DFT results

| formula | case | theory | Hirshfeld charge of the boron atom [e] | Hirshfeld charge q(CH3) of each methyl ligand [e] | Hirshfeld partial charge of the t-Bu group [e] | Hirshfeld spin density on B | sum of Hirshfeld atomic spin populations within each CH3 ligand | Hirshfeld spin population on the t-Bu group |
|---|---|---|---|---|---|---|---|---|
| gaseous BMe2(tBu)⁺ | doublet, cation of: (tert-butyl)dimethylborane | ωB97X-D3(BJ) | 0.32 | 0.09 | 0.50 | 0.21 | 0.07 | 0.66 |